Ba$_{3}$ZnSi$_{2}$ (P2$_{1}$/c) | r2SCAN meta-GGA | Zn-site V$_{zz}$: -13.5 ×10²¹ V/m² | quadrupole asymmetry parameter for zinc: 0.07 | absolute value of the nuclear quadrupole coupling constant of zinc: 39.7 MHz | highest zero-field quadrupole resonance frequency of the Zn nuclei: 11.9 MHz
B33 nitinol | r2SCAN meta-GGA | Ti-site V$_{zz}$: 1.69 ×10²¹ V/m² | quadrupole asymmetry parameter for titanium: 0.69 | absolute value of the nuclear quadrupole coupling constant of titanium: 10.1 MHz | highest zero-field quadrupole resonance frequency of the Ti nuclei: 2.05 MHz | Ni-site V$_{zz}$: 3.77 ×10²¹ V/m² | quadrupole asymmetry parameter for nickel: 0.43
BaSrAu (I4mm) | r²SCAN+rVV10 | Ba-site V$_{zz}$: -3.15 ×10²¹ V/m² | quadrupole asymmetry parameter for barium: 0.00 | absolute value of the nuclear quadrupole coupling constant of barium: 18.0 MHz | highest zero-field quadrupole resonance frequency of the Ba nuclei: 8.98 MHz | Sr-site V$_{zz}$: 1.60 ×10²¹ V/m² | quadrupole asymmetry parameter for strontium: 0.00
rhombohedral Co₉MnWV (R3m) | r2SCAN meta-GGA | V-site V$_{zz}$: -1.28 ×10²¹ V/m² | quadrupole asymmetry parameter for vanadium: 0.00 | absolute value of the nuclear quadrupole coupling constant of vanadium: 1.60 MHz | highest zero-field quadrupole resonance frequency of the V nuclei: 0.344 MHz | W-site V$_{zz}$: -7.86 ×10²¹ V/m² | quadrupole asymmetry parameter for tungsten: 0.00
Rb2KNpSe4 (P2/m) | r²SCAN+rVV10 | K-site V$_{zz}$: -1.55 ×10²¹ V/m² | quadrupole asymmetry parameter for potassium: 0.60 | absolute value of the nuclear quadrupole coupling constant of potassium: 2.27 MHz | highest zero-field quadrupole resonance frequency of the K nuclei: 1.20 MHz
LaZrGe (I4/mmm) | r2SCAN meta-GGA | La-site V$_{zz}$: 0.08 ×10²¹ V/m² | quadrupole asymmetry parameter for lanthanum: 0.00 | absolute value of the nuclear quadrupole coupling constant of lanthanum: 0.418 MHz | highest zero-field quadrupole resonance frequency of the La nuclei: 0.090 MHz | Zr-site V$_{zz}$: 5.34 ×10²¹ V/m² | quadrupole asymmetry parameter for zirconium: 0.25
HfGe$_{2}$F$_{8}$ (C2/m) | r²SCAN+rVV10 | Hf-site V$_{zz}$: 6.70 ×10²¹ V/m² | quadrupole asymmetry parameter for hafnium: 0.92 | absolute value of the nuclear quadrupole coupling constant of hafnium: 546 MHz | highest zero-field quadrupole resonance frequency of the Hf nuclei: 106 MHz | Ge-site V$_{zz}$: -21.2 ×10²¹ V/m² | quadrupole asymmetry parameter for germanium: 0.04
Ho3Co4Ge13 (Pm-3n) | r2SCAN meta-GGA | Co-site V$_{zz}$: 1.74 ×10²¹ V/m² | quadrupole asymmetry parameter for cobalt: 0.00 | absolute value of the nuclear quadrupole coupling constant of cobalt: 17.7 MHz | highest zero-field quadrupole resonance frequency of the Co nuclei: 3.79 MHz
Ca$_{2}$La$_{4}$Sb$_{3}$N$_{2}$ (I4/mmm) | r²SCAN+rVV10 | Ca-site V$_{zz}$: -5.34 ×10²¹ V/m² | quadrupole asymmetry parameter for calcium: 0.00 | absolute value of the nuclear quadrupole coupling constant of calcium: 5.26 MHz | highest zero-field quadrupole resonance frequency of the Ca nuclei: 1.13 MHz | La-site V$_{zz}$: -24.8 ×10²¹ V/m² | quadrupole asymmetry parameter for lanthanum: 0.41
NaAgSnBr$_{6}$ (P312) | r²SCAN+rVV10 | Sn-site V$_{zz}$: 0.00 ×10²¹ V/m² | Br-site V$_{zz}$: 37.6 ×10²¹ V/m² | quadrupole asymmetry parameter for bromine: 0.45 | absolute value of the nuclear quadrupole coupling constant of bromine: 280 MHz | highest zero-field quadrupole resonance frequency of the Br nuclei: 145 MHz
LaY2Pd (Pnma) | r2SCAN meta-GGA | La-site V$_{zz}$: 6.05 ×10²¹ V/m² | quadrupole asymmetry parameter for lanthanum: 0.52 | absolute value of the nuclear quadrupole coupling constant of lanthanum: 30.1 MHz | highest zero-field quadrupole resonance frequency of the La nuclei: 6.27 MHz | Y-site V$_{zz}$: 4.40 ×10²¹ V/m² | quadrupole asymmetry parameter for yttrium: 0.58
Ag2MgF5 (Pbcn) | r2SCAN meta-GGA | Ag-site V$_{zz}$: -6.61 ×10²¹ V/m² | quadrupole asymmetry parameter for silver: 0.45 | Mg-site V$_{zz}$: -0.73 ×10²¹ V/m² | quadrupole asymmetry parameter for magnesium: 0.05 | absolute value of the nuclear quadrupole coupling constant of magnesium: 3.54 MHz | highest zero-field quadrupole resonance frequency of the Mg nuclei: 1.06 MHz
BaCe$_{2}$NiS$_{5}$ (I4/mcm) | r2SCAN meta-GGA | Ba-site V$_{zz}$: -3.40 ×10²¹ V/m² | quadrupole asymmetry parameter for barium: 0.01 | absolute value of the nuclear quadrupole coupling constant of barium: 19.4 MHz | highest zero-field quadrupole resonance frequency of the Ba nuclei: 9.70 MHz | Ni-site V$_{zz}$: 7.90 ×10²¹ V/m² | quadrupole asymmetry parameter for nickel: 0.32
Ti3BO (Cmcm) | r2SCAN meta-GGA | B-site V$_{zz}$: -0.12 ×10²¹ V/m² | quadrupole asymmetry parameter for boron: 0.65 | absolute value of the nuclear quadrupole coupling constant of boron: 0.121 MHz | highest zero-field quadrupole resonance frequency of the B nuclei: 0.064 MHz | O-site V$_{zz}$: 1.71 ×10²¹ V/m² | quadrupole asymmetry parameter for oxygen: 0.95
YCoRh2C (P4/mmm) | r2SCAN meta-GGA | Y-site V$_{zz}$: -1.70 ×10²¹ V/m² | quadrupole asymmetry parameter for yttrium: 0.00 | Co-site V$_{zz}$: 3.67 ×10²¹ V/m² | quadrupole asymmetry parameter for cobalt: 0.00 | absolute value of the nuclear quadrupole coupling constant of cobalt: 37.3 MHz | highest zero-field quadrupole resonance frequency of the Co nuclei: 7.98 MHz
Cs$_{3}$Sn$_{4}$Br$_{12}$ (Im-3m) | r²SCAN+rVV10 | Cs-site V$_{zz}$: 0.59 ×10²¹ V/m² | quadrupole asymmetry parameter for cesium: 0.25 | absolute value of the nuclear quadrupole coupling constant of cesium: 0.049 MHz | highest zero-field quadrupole resonance frequency of the Cs nuclei: 0.010 MHz | Sn-site V$_{zz}$: 1.25 ×10²¹ V/m² | quadrupole asymmetry parameter for tin: 0.00
Sr$_{2}$AcUS$_{6}$ (P2$_{1}$/c) | r²SCAN+rVV10 | Sr-site V$_{zz}$: -4.64 ×10²¹ V/m² | quadrupole asymmetry parameter for strontium: 0.82 | absolute value of the nuclear quadrupole coupling constant of strontium: 34.2 MHz | highest zero-field quadrupole resonance frequency of the Sr nuclei: 5.38 MHz | Ac-site V$_{zz}$: -6.23 ×10²¹ V/m² | quadrupole asymmetry parameter for actinium: 0.37
Sc$_{3}$Pd$_{2}$CuAl$_{3}$ (P-62m) | r2SCAN meta-GGA | Al-site V$_{zz}$: 1.30 ×10²¹ V/m² | quadrupole asymmetry parameter for aluminum: 0.80 | absolute value of the nuclear quadrupole coupling constant of aluminum: 4.61 MHz | highest zero-field quadrupole resonance frequency of the Al nuclei: 1.26 MHz
YAuIn2 (I4/mmm) | r2SCAN meta-GGA | Y-site V$_{zz}$: 0.33 ×10²¹ V/m² | quadrupole asymmetry parameter for yttrium: 0.00
Cu6Zn8Si (R-3) | r2SCAN meta-GGA | Cu-site V$_{zz}$: -1.56 ×10²¹ V/m² | quadrupole asymmetry parameter for copper: 0.59 | absolute value of the nuclear quadrupole coupling constant of copper: 8.32 MHz | highest zero-field quadrupole resonance frequency of the Cu nuclei: 4.39 MHz | Si-site V$_{zz}$: 5.61 ×10²¹ V/m² | quadrupole asymmetry parameter for silicon: 0.00
K2Pb(SO4)2 (R-3m) | r2SCAN meta-GGA | S-site V$_{zz}$: -0.72 ×10²¹ V/m² | quadrupole asymmetry parameter for sulfur: 0.00 | absolute value of the nuclear quadrupole coupling constant of sulfur: 1.21 MHz | highest zero-field quadrupole resonance frequency of the S nuclei: 0.603 MHz
MnPt12In3 (P4/mmm) | r2SCAN meta-GGA | Mn-site V$_{zz}$: -0.35 ×10²¹ V/m² | quadrupole asymmetry parameter for manganese: 0.00 | absolute value of the nuclear quadrupole coupling constant of manganese: 2.77 MHz | highest zero-field quadrupole resonance frequency of the Mn nuclei: 0.832 MHz
NaAgGa$_{2}$S$_{4}$ (I-4) | r2SCAN meta-GGA | Na-site V$_{zz}$: 0.97 ×10²¹ V/m² | quadrupole asymmetry parameter for sodium: 0.00 | absolute value of the nuclear quadrupole coupling constant of sodium: 2.45 MHz | highest zero-field quadrupole resonance frequency of the Na nuclei: 1.22 MHz | Ag-site V$_{zz}$: 8.00 ×10²¹ V/m² | quadrupole asymmetry parameter for silver: 0.00
Rb$_{2}$Sc$_{2}$NpS$_{6}$ (C2/m) | r²SCAN+rVV10 | Rb-site V$_{zz}$: -6.70 ×10²¹ V/m² | quadrupole asymmetry parameter for rubidium: 0.01 | absolute value of the nuclear quadrupole coupling constant of rubidium: 21.6 MHz | highest zero-field quadrupole resonance frequency of the Rb nuclei: 10.8 MHz | Sc-site V$_{zz}$: 0.48 ×10²¹ V/m² | quadrupole asymmetry parameter for scandium: 0.21